HfTi3C2N2 (space group P4mm) / r2SCAN / volume: 10.5 Å³ per atom
Hf6TiC5N2 (space group Cm), neutral vacancy on the nitrogen sublattice (next to 3 Hf and 3 Ti), 42-atom cell, chemical potentials of the pure elements / HSE06 (remark: doubtful: it includes the strain energy of another functional's geometry) / formation energy: 2.50 eV